DFT results

| Compound | Case | Functional | Remark | Adsorption energy relative to that on the clean surface (positive = destabilized) [eV] |
|---|---|---|---|---|
| Si3H8 on Co/Si-terminated CoSi(100) with 3.2 Me-amd nm⁻² preadsorbed | 1.56 nm² cell, Me-amd: N,N'-dimethylacetamidinate | RPBE//rev-vdW-DF2 | the same calculation in rev-vdW-DF2 missed its lab check on clean surfaces; it may split as it lands; an adsorbate has partly split; an adsorbed state may be short-lived; the layer has a lower arrangement that the search missed; the clean surface's cell may differ in width | 3.08 |